When CsAcSSe in R3m is calculated with LAK, the electron band mass is 0.59 m₀. When Ag2InAlO4 in P-3m1 (on the lattice of Ag2InGaO4) is calculated with DFT (r2SCAN), the mean nearest-neighbour distance is 2.080 angstrom and the mean bond length between the Al site and its 6 nearest neighbours is 2.021 angstrom.